DFT results

DFT-r2SCAN predicts that B at the bcc W Σ11 (113)[1-10] symmetric tilt boundary (one solute atom per 1.00 nm²) (remark: not checked against measurements) has a ΔE_FS, interstitial solute from bulk W to the cleaved surface, solute not relocated after cleavage (negative if bound) of -3.82 eV. DFT-HSE06 predicts that a S–Sn defect pair (SO–SnSi) in alpha-quartz silicon(IV) oxide [P3_221] (net spin 0 μB at charge 0 and 1 μB at charge -1) (remark: one vibration describes it poorly; such values missed their lab check) has a mean number of phonons emitted (Huang–Rhys factor) on relaxing in charge state 0 from the charge -1 geometry of 80, a 1D effective phonon energy ħΩ, charge 0, 0/-1 CCD of 19 meV, a mean number of phonons emitted (Huang–Rhys factor) on relaxing in charge state -1 from the charge 0 geometry of 60, a 1D effective phonon energy ħΩ, charge -1, 0/-1 CCD of 24 meV and a free-to-bound emission linewidth at 0 K (hole capture in charge state -1) of 0.60 eV. DFT-r2SCAN predicts that one impact of a neutral 50 eV Ar atom on bare silicon (100) with p(2×2) dimer buckling (incident at 75° from the normal, on a line that passes 1.56 Å from Si at the top and 1.55 Å from Si 0.7 Å below the top, slab at 0 K) (remark: not checked against measurements; one trajectory, not a mean; too near zero to tell its sign) has a post-impact energy of the relaxed slab and all species leaving it, kinetic energy excluded, with respect to the original slab and the isolated projectile of 0.20 eV. RPBE on r2SCAN+rVV10 geometries predicts that wurtzite Ga0.67Sc0.33N(0001) sandwiched between short-circuited B-terminated ZrB2(0001) electrodes (8 cation planes thick, ordered alloy with zigzag chains of the rarer cation, AlB2-type ZrB2 strained to fit the film, abrupt single-domain model) (remark: the same calculation in r2SCAN+rVV10 missed its lab check; includes any change in the interface's bonding) has a Φ_n(P away from electrode) − Φ_n(P toward electrode) of -0.91 eV.